With HSE06 on r2SCAN geometries, we obtain for an O atom (bonded to 2 In and 1 Zn; 3.08 Å from the defect) at an O vacancy (charge +2; the missing O was bonded to 1 In, 1 Ga and 1 Zn; nearest metals Zn at 2.1 Å, Ga at 2.4 Å, In at 2.5 Å, In at 3.0 Å and Zn at 3.0 Å) in amorphous In-Ga-Zn oxide (In:Ga:Zn = 4:2:3) (remark: such values missed their lab check; a learned potential made the glass) a nuclear quadrupole coupling constant C_Q of ¹⁷O of 5.63 MHz.
Calculations on the clean Ta-terminated θ-TaN(0001) surface with an adsorbed Ni_4 cluster (lowest form found, unreacted with the surface) with r2SCAN+rVV10 (remark: this method missed its lab check; the program warned about an electronic state; the slab's magnetism may be an artefact) yield a cluster binding energy per atom vs. separated adatoms on the surface (positive = bound) of 0.06 eV, a binding energy of one atom to the rest of the adsorbed cluster, relative to an isolated adatom (positive if bound) of 0.08 eV, an E_f/atom, referenced to the bulk metal of -0.17 eV, a cluster binding energy per atom with respect to atoms in vacuum (> 0 if bound) of 5.02 eV and a binding energy relative to separate adsorbed clusters of 2 and 2 atoms (positive if bound) of 0.20 eV.